| crystal | case | theory | remark | result |
|---|---|---|---|---|
| interstitial O in amorphous In-Zn oxide (In:Zn = 5:1) | at a site where it rests at charge 0 as a peroxide ion, with O bonded to Zn at 1.98 Å, Zn at 2.05 Å, In at 2.22 Å, and O bonded to Zn at 2.01 Å, In at 2.42 Å, In at 2.44 Å, Fermi level at the conduction band minimum, against ½O2 | HSE06 | a learned potential made the glass; not checked against measurements, and a related check on crystals missed; one site in one model; includes a lasting rearrangement of the glass | formation energy (charge -2) -0.28 eV |
| a Ga vacancy near the interface of SiO2 on GaN(1-100) | 3.4 Å into the GaN from interface 2, at a site bonded to 4 N, Fermi level at the VBM of GaN, against α-Ga | HISS | one site in one model; the defect moves or rebonds away from this site; not converged with the cell's size; a hybrid's energy for a metal is a doubtful reference; not checked against measurements | formation energy (charge +4) 4.26 eV |